DFT results

A Ni-for-Zn substitution (NiZn) in PtAu<sub>2</sub>Zn (P4mm, no. 99) (1/8 substitution) was studied in HSEsol, where its DOS near E<sub>F</sub> (about ±0.4 eV) equals 0.260 states/eV per atom.

TiAg2Ga (P4/mmm) was studied in TM, where its DOS near E<sub>F</sub> (about ±0.4 eV) equals 0.618 states/eV per atom, its spin polarisation near the Fermi level equals 3.07 % and its largest atomic spin magnetic moment equals 0.733 μ_B.

Within DFT (PBEsol), a neutral Zn-site vacancy (VZn) in SrAuZn<sub>2</sub>Ga (I4mm, no. 107) (25-atom host supercell) is found to have a DOS near E<sub>F</sub> (about ±0.4 eV) of 0.476 states/eV per atom.

A vanadium-for-Ti substitution (next to 4 Al and 8 Ti) in Ti<sub>5</sub>Zn<sub>2</sub>Al (I4/mmm, no. 139) (1/20 substitution) was studied in DFT (PBEsol) (remark: doubtful: it relaxed to a cell whose proportions differ from the given one's by over 8%), where its DOS near E<sub>F</sub> (about ±0.4 eV) equals 1.015 states/eV per atom.

Mo<sub>2</sub>RhCo (P4/mmm, no. 123) was studied in HISS, where its DOS near E<sub>F</sub> (about ±0.4 eV) equals 0.392 states/eV per atom.

A P-for-Se substitution (PSe) (site 1 of 8) in a sheet of HfTa<sub>2</sub>TiSe<sub>8</sub> (1/32 substitution) was studied in DFT (PBEsol), where its DOS near E<sub>F</sub> (about ±0.4 eV) equals 0.368 states/eV per atom.

A neutral Ba vacancy (site 1 of 2) in Ba3Nb2TiO9 (P-3m1) (30-atom cell) was studied in r2SCAN meta-GGA, where its DOS near E<sub>F</sub> (about ±0.4 eV) equals 0.184 states/eV per atom.

orthorhombic SrCuO<sub>2</sub> was studied in r2SCAN meta-GGA, where its DOS near E<sub>F</sub> (about ±0.4 eV) equals 0.176 states/eV per atom.

Ca<sub>2</sub>Pd<sub>3</sub>Ag (R-3m, no. 166) was studied in WC, where its DOS near E<sub>F</sub> (about ±0.4 eV) equals 0.424 states/eV per atom.

An As-for-Si substitution (AsSi) in Ir<sub>2</sub>AuSi<sub>2</sub> (I4/mmm, no. 139) (1/18 substitution) was studied in r2SCAN+SOC, where its DOS near E<sub>F</sub> (about ±0.4 eV) equals 0.190 states/eV per atom.

Within HSE06 hybrid DFT, Ca<sub>2</sub>Pd<sub>6</sub>Ge<sub>3</sub> (P31m, no. 157) is found to have a DOS near E<sub>F</sub> (about ±0.4 eV) of 0.361 states/eV per atom.

Y<sub>8</sub>As<sub>3</sub>Te<sub>4</sub>S (R-3m, no. 166) was studied in r2SCAN meta-GGA, where its DOS near E<sub>F</sub> (about ±0.4 eV) equals 0.366 states/eV per atom.